r²SCAN gives glassy Co₄B (remark: a learned potential made the glass) a density ρ of 8.385 g/cm3, a mean coordination number (MCN) of 12.1, a mean bond distance of 2.394 Å and an energy of formation of 0.0409 eV atom⁻¹.
r2SCAN+rVV10 predicts that Ti₁₈Si₁₅.₃O₆₆.₇ glass (remark: a learned potential made the glass) has a density ρ of 2.946 g/cm3, a Young's modulus of 72.9 GPa, an average cation coordination number of 4.63, a mean bond distance of 1.779 Å and an energy of formation of -3.11 eV atom⁻¹.
r2SCAN with HSE06's shift gives silicon-selenium glass (34 at.% Si and 66 at.% Se) (remark: a learned potential made the glass; this method failed a lab check: Tauc gap, between like materials) a theoretical optical band gap (Tauc) of 2.58 eV.
r²SCAN gives Si₂₁.₄Ta₆.₉La₄.₆O₆₇.₁ glass (remark: a learned potential made the glass) a ΔE_f of -3.026 eV atom⁻¹.
r2SCAN with HSE06's shift predicts that Hf₁₆.₇Zr₁₄Ge₂.₇O₆₆.₇ glass (remark: a learned potential made the glass) has a theoretical optical band gap (Tauc) of 5.21 eV and a refractive index at 633 nm of 2.108.
r²SCAN gives Zr₂₀.₆Mg₁₉O₆₀.₃ glass (remark: a learned potential made the glass) a static relative permittivity of 19.9.
r2SCAN with HSE06's shift gives amorphous B54Si32Zn14 oxide (remark: a learned potential made the glass) a theoretical optical band gap (Tauc) of 5.99 eV and a refractive index at 633 nm of 1.518.
r2SCAN+rVV10 gives Zn₃₀.₄Sn₁₃O₅₆.₅ glass (remark: a learned potential made the glass) a density ρ of 6.049 g/cm3, a Young's modulus of 108 GPa, an average cation coordination number of 4.76, a mean bond distance of 2.022 Å and an energy of formation of -1.64 eV atom⁻¹.